Within HSE, MgO (F4̄3m) is found to have a computed band-gap energy of 5.30 eV. Measurements on MgO (Fm-3m) find a band gap of 7.7 eV (approximate).
GaO₄ScZn (P2/m) was studied in r2SCAN, of the electrons alone, at long wavelengths, where its birefringence equals 0.049 and its real part of the refractive index equals 2.003.